Calculated properties

When B incorporated on the Cu sublattice in cuprite Cu$_2$O is calculated with G₀W₀@r²SCAN + r²SCAN relaxation energies (remark: spin-orbit coupling matters here, and is left out; not converged with the cell's size; not checked against measurements), the (+/2+) level relative to the valence band maximum is -0.05 eV.
We ran r²SCAN-D4//ωB97X-D3(BJ) on the gas-phase ligand exchange MoCp2Cl2 + AlCl3 → MoCpCl3 + AlCpCl2 (remark: not checked against measurements; spin-contaminated) and found that its enthalpy of the singlet transition state for step 1 of 2 relative to the separated reactants at 298 K is 39.6 kJ/mol.
When layered hexagonal (held flat) Zn0.67Mg0.33O with Ca on 4.17% of the cation sites (stress-free, one quasi-random Zn30Mg16Ca2O48 cell) is calculated with HSE06 on r²SCAN+rVV10 geometries (remark: this method missed its lab check), the calculated bandgap (counting any defect levels) is 3.2 eV.
We ran PBEsol on HSE06 geometries on a W–C defect pair (W$_\text{Hf}$–C$_\text{O}$) in ZrHfO$_4$ (Pc, #7) (polar orthorhombic phase, Hf and Zr in alternate (001) planes, charge -1, spin 1/2, on the O site with 1 Hf and 2 Zr at a mean 2.11 Å, about C1 symmetry, nucleus: W with 1 C at 1.79 Å and 5 O at 2.02 to 2.35 Å, part of the defect and with the most spin) and found that its spin density integrated over the atom's Voronoi cell is 0.701 electrons.